Calculated properties

WRuIrCo (Pmmm, no. 47) was studied in DFT-PBEsol, where its average volume per atom equals 13.2 Å³/atom.

Ga₄NP₂Sb (P4̄m2, no. 115) was studied in DFT-PBE, where its average volume per atom equals 20.2 Å³/atom.

Within DFT-PBEsol, Li₂NiH₄ (I4/mmm, no. 139) is found to have an average volume per atom of 8.0 Å³/atom.

Sn4GeSi7 (Pm) (-3% biaxial strain in the (001) plane) was studied in PET-OMAD-S (machine-learned potential), where its average volume per atom equals 23.5 Å³/atom.